Simulation summary

Ba-In-Ga compound BaInGa$_2$ (Pnma) by DFT-r2SCAN => Ga 4s PDOS per atom integrated over occupied states 1.2, normalized first moment of the occupied Ga 4s projected density of states about E$_F$ -6.16 eV, Ga 4p PDOS per atom integrated over occupied states 2.5, normalized first moment of the occupied Ga 4p projected density of states about E$_F$ -2.52 eV
chalcopyrite ZnSnP2 (I-42d) by DFT-r2SCAN => Zn 3d PDOS per atom integrated over occupied states 10, centre of gravity of the occupied Zn 3d states with respect to the top of the valence band -6.85 eV, Sn 5s PDOS per atom integrated over occupied states 1.3, centre of gravity of the occupied Sn 5s states with respect to the top of the valence band -8.38 eV, Sn 5p PDOS per atom integrated over occupied states 2.2, P 3p PDOS per atom integrated over occupied states 4.1
Cs1 O6 Pa1 Te1 (Imma) by DFT-r2SCAN => Te 5s PDOS per atom integrated over occupied states 0.7, centre of gravity of the occupied Te 5s states with respect to the top of the valence band -9.62 eV, Te 5p PDOS per atom integrated over occupied states 1.2, centre of gravity of the occupied Te 5p states with respect to the top of the valence band -5.42 eV, O 2p PDOS per atom integrated over occupied states 4.8, centre of gravity of the occupied O 2p states with respect to the top of the valence band -2.20 eV
indium gallium thorium chloride InGaThCl$_6$ (P-31c) by r2SCAN+rVV10 => Th 6d PDOS per atom integrated over occupied states 2.0, Th 5f PDOS per atom integrated over occupied states 0.6, centre of gravity of the occupied Th 5f states with respect to the top of the valence band -2.39 eV, Cl 3p PDOS per atom integrated over occupied states 5.3, centre of gravity of the occupied Cl 3p states with respect to the top of the valence band -2.76 eV
lanthanum nickel arsenide La$_5$Ni$_2$As (I4/mcm) by DFT-r2SCAN => La 5d PDOS per atom integrated over occupied states 2.3, normalized first moment of the occupied La 5d projected density of states about E$_F$ -1.78 eV, La 4f PDOS per atom integrated over occupied states 0.2, normalized first moment of the occupied La 4f projected density of states about E$_F$ -1.48 eV, Ni 3d PDOS per atom integrated over occupied states 8.8, normalized first moment of the occupied Ni 3d projected density of states about E$_F$ -2.02 eV
KLiBr2 (Cmcm) by r2SCAN+rVV10 => K 3p PDOS per atom integrated over occupied states 6.0, centre of gravity of the occupied K 3p states with respect to the top of the valence band -11.80 eV, Br 4p PDOS per atom integrated over occupied states 5.8, centre of gravity of the occupied Br 4p states with respect to the top of the valence band -1.01 eV
Cs2TlNi2F7 (I4/mmm) by r2SCAN+U => Ni 3d PDOS per atom integrated over occupied states 8.1, centre of gravity of the occupied Ni 3d states with respect to the top of the valence band -2.43 eV, F 2p PDOS per atom integrated over occupied states 5.7, centre of gravity of the occupied F 2p states with respect to the top of the valence band -2.94 eV
Sc-Rh-Pd-Al compound Sc$_2$RhPdAl$_4$ (Amm2) by DFT-r2SCAN => Sc 3d PDOS per atom integrated over occupied states 1.8, normalized first moment of the occupied Sc 3d projected density of states about E$_F$ -1.94 eV, Rh 4d PDOS per atom integrated over occupied states 8.5, normalized first moment of the occupied Rh 4d projected density of states about E$_F$ -2.90 eV, Pd 4d PDOS per atom integrated over occupied states 9.3, normalized first moment of the occupied Pd 4d projected density of states about E$_F$ -4.16 eV
Pd-Ga compound Pd$_{13}$Ga$_2$ (P-1) by DFT-r2SCAN => Pd 4d PDOS per atom integrated over occupied states 9.3, normalized first moment of the occupied Pd 4d projected density of states about E$_F$ -2.53 eV, Ga 4s PDOS per atom integrated over occupied states 1.1, normalized first moment of the occupied Ga 4s projected density of states about E$_F$ -7.14 eV, Ga 4p PDOS per atom integrated over occupied states 2.0, normalized first moment of the occupied Ga 4p projected density of states about E$_F$ -3.89 eV
palladium platinum arsenide Pd$_8$PtAs$_2$ (C2/m) by DFT-r2SCAN => Pd 4d PDOS per atom integrated over occupied states 9.2, normalized first moment of the occupied Pd 4d projected density of states about E$_F$ -2.87 eV, Pt 5d PDOS per atom integrated over occupied states 9.1, normalized first moment of the occupied Pt 5d projected density of states about E$_F$ -2.51 eV, As 4s PDOS per atom integrated over occupied states 1.6, normalized first moment of the occupied As 4s projected density of states about E$_F$ -12.03 eV
Y-Sc-Cu compound Y$_2$ScCu$_2$ (P4/mbm) by DFT-r2SCAN => Y 4d PDOS per atom integrated over occupied states 2.3, normalized first moment of the occupied Y 4d projected density of states about E$_F$ -1.70 eV, Sc 3d PDOS per atom integrated over occupied states 1.7, normalized first moment of the occupied Sc 3d projected density of states about E$_F$ -1.02 eV, Cu 3d PDOS per atom integrated over occupied states 9.7, normalized first moment of the occupied Cu 3d projected density of states about E$_F$ -3.32 eV
Sc-Ru-Ga compound Sc$_2$Ru$_3$Ga (R-3m) by DFT-r2SCAN => Sc 3d PDOS per atom integrated over occupied states 1.7, normalized first moment of the occupied Sc 3d projected density of states about E$_F$ -2.03 eV, Ru 4d PDOS per atom integrated over occupied states 7.3, normalized first moment of the occupied Ru 4d projected density of states about E$_F$ -2.61 eV, Ga 4s PDOS per atom integrated over occupied states 1.1, normalized first moment of the occupied Ga 4s projected density of states about E$_F$ -7.51 eV